Computed values

cleavage of the Ge–Si bond by aqueous H₂F₃⁻ in the GeH₂(SiH₃)-SiH₃ cluster model of SiGe, direct mechanism with no adduct intermediate, 3 additional explicit waters, etchant concentration 1 mol/L; ωB97M-V/SMD//B3LYP-D4 (remark: this method missed its lab check); Gibbs energy change ΔG for forming the prereaction complex from the separated reactants at 25 °C 31.1 kJ/mol; G(TS) − G(separated reactants) for Ge–F bond making, Ge–Si bond breaking and 2 H transfers at 25 °C 168.8 kJ/mol; ΔG of the product complex vs. separated reactants (25 °C) 20.0 kJ/mol
aqueous cleavage of the Si-O bond of Si(OSi(OH)3)F2-OSi(OH)3 (a cluster model of SiO2) by F⁻, microsolvated by 3 extra waters, 1 mol/L etchant, associative route; ωB97M-V/C-PCM//B3LYP-D4 (remark: this method missed its lab check); Gibbs energy change ΔG for forming the prereaction complex from the separated reactants at 25 °C -16.9 kJ/mol; ΔG_TS1 relative to the sum of the isolated reactants (Si–F bond making, T = 25 °C) -1.8 kJ/mol; Gibbs free energy at 25 °C of adduct intermediate Int1 referenced to the infinitely separated reactants -21.7 kJ/mol; free energy of the second transition state (formation of the Si–O bond) relative to the isolated reactants at 25 °C 1.3 kJ/mol; Gibbs energy ΔG of the 2nd intermediate (addition complex) relative to the infinitely separated reactants at 25 °C -5.0 kJ/mol; free energy at 25 °C of the third activated complex (2 hydrogen transfers) with the separated reactants taken as zero 34.8 kJ/mol
the aqueous cleavage of the Si-O bond of SiF3-OSi(OH)3 (a cluster model of SiO2) by NH2O⁻, 3 further explicit waters, etchant at 1 mol/L, associative path; LC-ωPBE-D3(BJ)/SMD//B3LYP-D4 (remark: this method missed its lab check); Gibbs energy change ΔG for forming the prereaction complex from the separated reactants at 25 °C -37.3 kJ/mol; Gibbs energy of activation for TS1 measured from the separated reactants (Si-O formation and H transfer, 25 °C) -25.8 kJ/mol; Gibbs free energy at 25 °C of adduct intermediate Int1 referenced to the infinitely separated reactants -79.2 kJ/mol; Gibbs energy ΔG of the 2nd intermediate (addition complex) relative to the infinitely separated reactants at 25 °C -64.0 kJ/mol; Gibbs free energy change for forming the third intermediate (adduct) from the isolated reactants at 25 °C -96.2 kJ/mol; ΔG(TS4) vs. separated reactants (Si-O breaks, H transfer, 25 °C) -40.8 kJ/mol
aqueous cleavage of the Si-O bond of SiF3-OSi(CH3)3 (a cluster model of a silylated oxide or low-k film) by H3PO4, microsolvated by 3 extra waters, 1 mol/L etchant, associative route; LC-ωPBE-D3(BJ)/SMD//B3LYP-D4 (remark: this method missed its lab check); Gibbs energy change ΔG for forming the prereaction complex from the separated reactants at 25 °C 33.2 kJ/mol; ΔG_TS1 relative to the sum of the isolated reactants (Si–O bond making, T = 25 °C) 36.8 kJ/mol; Gibbs free energy at 25 °C of adduct intermediate Int1 referenced to the infinitely separated reactants 20.9 kJ/mol; free energy of the second transition state (formation of the Si–O bond) relative to the isolated reactants at 25 °C 37.5 kJ/mol; Gibbs energy ΔG of the 2nd intermediate (addition complex) relative to the infinitely separated reactants at 25 °C 23.7 kJ/mol; Gibbs free energy change for forming the third intermediate (adduct) from the isolated reactants at 25 °C 21.5 kJ/mol
Si–C bond cleavage by aqueous HF₂⁻ in the low-k organosilicate cluster model SiF₃-CH₃, microsolvated by 3 extra waters, 1 mol/L etchant, associative route; DLPNO-CCSD(T)/CBS//B3LYP-D4 plus ωB97M-V/SMD solvation (remark: this method missed its lab check); Gibbs energy change ΔG for forming the prereaction complex from the separated reactants at 25 °C 29.8 kJ/mol; ΔG_TS1 relative to the sum of the isolated reactants (Si–F bond making, T = 25 °C) 31.9 kJ/mol; Gibbs free energy at 25 °C of adduct intermediate Int1 referenced to the infinitely separated reactants 11.4 kJ/mol; ΔG‡ of TS2 (Si–F bond making with H transfer, 25 °C) measured from the separated reactants 41.5 kJ/mol; Gibbs energy ΔG of the 2nd intermediate (addition complex) relative to the infinitely separated reactants at 25 °C 40.7 kJ/mol; Gibbs energy of the third transition state relative to the separated reactants (Si-C breaks and 2 H transfers, 25 °C) 120.2 kJ/mol
reaction of the SiGe model cluster SiH₂(GeH₃)-GeH₃ with OH⁻ and N(CH₃)₄⁺ in water that breaks the Si–Ge bond, 3 additional explicit water molecules, 1 M preassociated etchant, associative pathway; ωB97M-V/SMD//B3LYP-D4 (remark: this method missed its lab check); Gibbs energy change ΔG for forming the prereaction complex from the separated reactants at 25 °C 24.4 kJ/mol; Gibbs free energy at 25 °C of adduct intermediate Int1 referenced to the infinitely separated reactants 16.2 kJ/mol; Gibbs free energy of the second intermediate (bond cleaved, new group on the central atom) relative to the separated reactants at 25 °C 8.5 kJ/mol; free energy of the third activated complex (H transfer) relative to the sum of the individual reactant free energies at 25 °C 17.7 kJ/mol; ΔG of the product complex vs. separated reactants (25 °C) -59.6 kJ/mol
hydrolytic Si–Ge cleavage facilitated by aqueous ethylenediamine in a SiH₂(GeH₃)-GeH₃ cluster representing SiGe, microsolvated by 3 extra waters, 1 mol/L etchant, associative route; ωB97M-V/C-PCM//B3LYP-D4 (remark: this method missed its lab check); Gibbs energy change ΔG for forming the prereaction complex from the separated reactants at 25 °C 34.6 kJ/mol; ΔG_TS1 relative to the sum of the isolated reactants (Si–O bond making, T = 25 °C) 68.8 kJ/mol; Gibbs free energy at 25 °C of adduct intermediate Int1 referenced to the infinitely separated reactants 46.2 kJ/mol; Gibbs free energy of the second intermediate (bond cleaved, new group on the central atom) relative to the separated reactants at 25 °C 42.1 kJ/mol; free energy of the third activated complex (H transfer) relative to the sum of the individual reactant free energies at 25 °C 46.9 kJ/mol; ΔG of the product complex vs. separated reactants (25 °C) -24.0 kJ/mol
the aqueous cleavage of the Si-H bond of SiH(SiH3)2-H (a cluster model of silicon) by two HF, 3 further explicit waters, etchant at 1 mol/L, its parts already together, associative path; PBE0-D3(BJ)/SMD//B3LYP-D4 (remark: this method missed its lab check); Gibbs energy change ΔG for forming the prereaction complex from the separated reactants at 25 °C 31.0 kJ/mol; ΔG_TS1 vs. isolated reactants (Si–F bond making plus 4 H transfers, T = 25 °C) 90.9 kJ/mol; ΔG of the adduct intermediate with respect to the separate reactants at 25 °C 90.7 kJ/mol; ΔG of the product complex vs. separated reactants (25 °C) -9.1 kJ/mol